DFT results

Within BLYP, CsLiAg2Br4 (space group I222) is found to have an electron effective mass of 0.55 m_e.
MgHfAsP (space group P2/m) was studied in DFT (PBEsol), where its calculated band gap equals 0.00 eV.
Within r2SCAN meta-GGA, BaIrGe3 (space group I4mm) is found to have a calculated band gap of 0.00 eV.
Within DFT (PBEsol), L10 CrPt is found to have a density of states within about 0.4 eV of the Fermi level of 0.936 states/eV per atom, a highest zone-centre vibration of the computed cell of 311.9 cm⁻¹ and a largest spin moment on one atom of 1.853 μB. As measured, CrPt (CuAuI type, P4/mmm) has an ordered moment of 2.24 μB (for Cr, 300 K, atomically ordered).